| Crystal | Case | Functional | Remark | Result |
|---|---|---|---|---|
| distorted, bare (100) slab of cubic TaN | W atom (bonded to 5 Cl, and to N and 2 Ta of the surface) of intact adsorbed WCl5, 0.65 nm⁻² coverage | r2SCAN ΔSCF on r2SCAN+rVV10 geometries | not checked against measurements; the thin slab distorts; the surface is metastable, as it has a lower form; the slab is probably too thin, so it may be 0.4 eV off; less sure for a transition metal in a compound | XPS chemical shift of W 4f7/2 vs. W bonded to 6 F in WF6(g) (adsorbate-free surface work function added) -10.61 eV; W 4f7/2 binding-energy shift excluding final-state relaxation, with the pre-adsorption surface work function added (reference: W bonded to 6 F in gas-phase WF6) -6.24 eV; final-state (FS) term of the W 4f7/2 CLS (ref. W bound to 6 F in WF6 gas, adsorbate-free surface WF added) -4.37 eV |
| uncovered (110) face of tungsten | W atom (in Cl3W; bonded to 3 Cl, and to 4 W of the surface) of the adsorbed product of the step WCl4* → WCl3* + Cl* (earlier: WCl5 dissociates at its bond to Cl), 0.88 nm⁻² coverage | PBEsol ΔSCF on r2SCAN+rVV10 geometries | not checked against measurements; the product may have lower forms; less sure for a transition metal in a compound | XPS chemical shift of W 4f7/2 vs. W bonded to 6 F in WF6(g) (adsorbate-free surface work function added) -8.93 eV |
| α-Al2O3 (0001) (hydroxylated, bridging OH: 15.3 nm⁻²) | W atom (in Cl3HOW; bonded to O and 3 Cl, and to 3 O of the surface) of the adsorbed product of the step O-WCl4* + H2O → O-WCl3(OH)* + HCl (earlier: WCl5 binds at O-H and loses Cl as HCl), 0.73 nm⁻² coverage | r2SCAN ΔSCF on r2SCAN+rVV10 geometries | not checked against measurements; the product may have lower forms; about the mean of a spin-split line; less sure for a transition metal in a compound | W 4f7/2 binding energy shift relative to W bonded to 6 F in gas-phase WF6 -7.06 eV; initial-state component of the W 4f7/2 binding energy shift with respect to W coordinated by 6 F atoms in gaseous WF6 -4.92 eV; core-hole screening part of the W 4f7/2 CLS relative to W coordinated to 6 F in an isolated WF6 molecule -2.14 eV |
| uncovered (111) face of rhodium | W atom (bonded to 6 Cl, and to Rh of the surface) of intact adsorbed WCl6, 1.01 nm⁻² coverage | r2SCAN ΔSCF on r2SCAN+rVV10 geometries | not checked against measurements; at best metastable, as a reacted form is lower; less sure for a transition metal in a compound | XPS chemical shift of W 4f7/2 vs. W bonded to 6 Cl in WCl6(g) (adsorbate-free surface work function added) -5.57 eV; W 4f7/2 binding-energy shift excluding final-state relaxation, with the pre-adsorption surface work function added (reference: W bonded to 6 Cl in gas-phase WCl6) -2.31 eV; final-state (FS) term of the W 4f7/2 CLS (ref. W bound to 6 Cl in WCl6 gas, adsorbate-free surface WF added) -3.26 eV |
| aminated m-HfO2(001) (3.8 μ-NH2 nm⁻², 3.8 μ-OH nm⁻²) | W atom (in F5W; bonded to 5 F, and to N and O of the surface) of reacted WF6 (split into F5H2NW (with NH2 from the slab, on Hf and O) and F (on Hf)), 0.95 nm⁻² coverage | PBEsol ΔSCF on r2SCAN+rVV10 geometries | not checked against measurements; the surface is metastable, as it has a lower form; other products may be lower; less sure, as electrons probably drifted into a level that the hole pulls down; less sure for a transition metal in a compound | W 4f7/2 binding energy shift relative to W bonded to 6 F in gas-phase WF6 -4.38 eV |
| OH-terminated amorphous InGaZnO4 (6.9 OH nm⁻²) | W atom (in F4W; bonded to 4 F, and to 2 O of the surface) of the adsorbed product of the step O-H* + O-WF5* → (O)2WF4* + HF (earlier: WF6 binds at O-H and loses F as HF), 0.86 nm⁻² coverage | HSE06 ΔSCF on r2SCAN+rVV10 geometries | not checked against measurements; one small patch, and a learned potential made the glass; the surface is metastable, as it has a lower form; the product may have lower forms; less sure, as electrons probably drifted into a level that the hole pulls down; less sure for a transition metal in a compound | W 4f7/2 binding energy shift relative to W bonded to 6 F in gas-phase WF6 -4.17 eV |
| hydroxylated wurtzite ZnO(10-10), with 3.0 terminal OH, 3.0 bridging OH and 3.0 H2O per nm² of surface | W atom (in F5W; bonded to 5 F, and to O of the surface) of the adsorbed product of the step O-H* + WF6 → O-WF5* + HF, 0.75 nm⁻² coverage | HSE06 ΔSCF on r2SCAN+rVV10 geometries | not checked against measurements; the product may have lower forms; less sure, as electrons probably drifted into a level that the hole pulls down; less sure for a transition metal in a compound | W 4f7/2 binding energy shift relative to W bonded to 6 F in gas-phase WF6 -3.73 eV |